Calculated properties

* LuLaMgO$_4$ (#107), at 12 GPa: HSE06@PBE calculated VBM–CBM gap 4.6 eV
* WSnO$_5$ (#107), at 5 GPa: HSE06@PBE calculated VBM–CBM gap 4.0 eV
* FeKSe$_2$ (#15), -1.5% equibiaxial strain in (001): LDA calculated VBM–CBM gap 0.3 eV
* ordered InTe$_{0.5}$Se$_{0.5}$ (#160): PBE+D3(BJ) (remark: doubtful: the gap is so narrow that the bands may be crossed or inverted) calculated VBM–CBM gap 0.0 eV
* α-NaFeO2-type SrHfN2 (R-3m): rev-vdW-DF2 calculated VBM–CBM gap 0.3 eV
* AlVScAs (#6): GGA-PBEsol calculated VBM–CBM gap 0.0 eV
* NbVO$_4$ (#115): optB86b-vdW calculated VBM–CBM gap 0.0 eV
* Ge5Si9 (Cm), +3.6% shear strain between [001] and [010]: GFN1-xTB (tight binding) calculated VBM–CBM gap 0.2 eV